First-principles data

crystal  space group  case  theory  remark  result
MoRh₂  Cmcm  neutral V_Mo center, 36-atom cell, Rh-rich  r²SCAN+SOC  doubtful: it includes the strain energy of another functional's geometry  formation energy 2.70 eV
La₂Rh₃Ge  R-3m  neutral V_Rh center, 24-atom cell, from the pure elements  hybrid DFT (HSE06)  doubtful: it includes the strain energy of another functional's geometry  formation energy 2.30 eV
ordered Sn₀.₇₅Si₀.₂₅O₂  P3m1  -  hybrid DFT (HSE06)  -  hole conductivity effective mass (directional harmonic mean) 2.948 m₀
CoNi₂Te₂  Ibam  -  MS-B86bl  -  electronic DOS in a window of about ±0.2 eV centered on the Fermi energy 0.512 states/eV per atom
MgCdZn3Te5  -  (010) film, about 9 Å thick (on the ordered crystal's own axes)  DFT-PBEsol  -  electron affinity 3.49 eV
MgNiIn  Pnma  (010) surface, 4.3 Å film  SevenNet-l3i5 (machine-learned potential)  -  surface energy per unit area 0.70 J/m²
SrPd₄In  F-43m  Cu_Pd center, 1 in 16  TM  -  electronic DOS in a window of about ±0.4 eV centered on the Fermi energy 0.437 states/eV per atom
β-platinum dioxide  -  (110) facet, 6.4 Å film  HSE12  -  E_vac − E_VBM 7.88 eV
Ca₂Mg₃Y  P4/mmm  (110) facet, 8.1 Å film  DFT-PBEsol  -  surface energy per unit area 0.77 J/m²
SrAl₂S₄ (strontium thioaluminate)  Cccm  neutral Sr_Al center, 28-atom cell, from the pure elements  SevenNet-0 (machine-learned potential)  -  formation energy 0.74 eV
Ti₃Rh  Cmcm  (001) facet, 8.8 Å film  DFT-PBEsol  -  surface energy per unit area 2.22 J/m²
Sb₂ScBiSe₃Te₃  Pm  -  rev-vdW-DF2  -  ΔE_mix vs. R3m Sb₂Sc₂Se₃Te₃ and R3m Sb₂Bi₂Se₃Te₃ 3.513 meV per atom
NiTa₂O₆ (nickel tantalate)  P4₂/mnm  Ag_Ta center, 1 in 8  PBEsol+DMFT  -  long-time d-shell moment in the paramagnet (maximum over sites) 1.839 Bohr magnetons; instantaneous d-shell moment (maximum over sites) 1.885 Bohr magnetons
HfSi₂ (hafnium disilicide)  P6₂22  (0001) facet, 11.3 Å film  DFT (LDA)  doubtful: it includes the strain energy of another functional's geometry  surface energy per unit area 2.12 J/m²
MnB  Cmcm  (001) surface, 8.8 Å film  DFT (r2SCAN)  -  surface energy per unit area 2.87 J/m²
InGa₆P₇  R3m  neutral V_Ga center (site 5 of 6), 42-atom cell, from the pure elements  r²SCAN+D4  doubtful: it includes the strain energy of another functional's geometry  formation energy 4.85 eV
bcc vanadium  -  -  revTPSS  -  electronic DOS in a window of about ±0.4 eV centered on the Fermi energy 1.633 states/eV per atom
monoclinic Pt₃Si  -  -  DFT (r2SCAN)  -  minimum atomic pair distance r_min 2.341 angstrom
LuF3  Pm-3m  neutral F interstitial, 32-atom cell  DFT (r2SCAN)  -  largest host-atom relaxation distance 0.930 angstrom
Rh₂CoSe₆  C2/m  -  DFT (r2SCAN)  -  min. optical phonon freq. at Γ (imag. as negative) 84.15 cm⁻¹
TaWSi  Ima2  (010) facet, 12.0 Å film  DFT (r2SCAN)  -  computed VBM–CBM gap 0.00 eV
ScAuSi  P-6m2  (11-20) surface, 8.4 Å film  DFT (LDA)  -  electronic DOS in a window of about ±0.2 eV centered on the Fermi energy 0.564 states/eV per atom
Ca₂Ru₂O₇  I4₁/amd  Se_O center (next to 4 Ca), 1 in 28  DFT-PBEsol  -  energy of substitution 4.59 eV
HfNbCS  P-6m2  -  DFT-PBEsol  -  atomic volume 13.9 Å3/atom